freestanding (100)-oriented HfO$_{2}$ thin film 6 cation layers thick, cut from the ferroelectric orthorhombic Pca2_1 phase, polar axis c, 1×2 cell, bare, doped with 1 Nb for Hf and 1 N for O per 51 Å² cell, dopants in the second cation layer; r²SCAN on r²SCAN+rVV10 geometries (remark: not checked against measurements; the doped film is only metastable); Nb solution energy with monoclinic NbON as source and monoclinic HfO$_{2}$ as sink 0.332 eV per Nb; vacuum-level step change ΔΔE_vac (doped minus undoped, dopant side minus opposite side) -0.16 eV